Calculated properties

Q: What does r2SCAN give for Ag2IrWO6 [P21/m]?
A: The formation energy is -1.2 eV per atom.

Task: estimate the r2SCAN result for ThFe2GeSi [I4mm].
Answer: formation energy -0.5 eV per atom

Q: What does HSE06 give for Mn4ZnO5 [I-4, No. 82]?
A: The formation energy is -1.8 eV per atom.

Task: estimate the r2SCAN result for Co6Mn3Ge2P [P-3m1, No. 164].
Answer: formation energy -0.3 eV per atom

Q: What does r2SCAN give for Au2Sr3O4 [C2/m, No. 12]?
A: The formation energy is -2.1 eV per atom.

Task: estimate the r2SCAN result for Al4Mn3WSi4 [C2, No. 5].
Answer: formation energy -0.2 eV per atom

Task: estimate the r2SCAN+rVV10 result for AuCuNiSe [Cmcm, No. 63].
Answer: formation energy 0.0 eV per atom

Task: estimate the r2SCAN result for Cu2MnCr2WSr3 [P-3m1, No. 164].
Answer: formation energy 0.0 eV per atom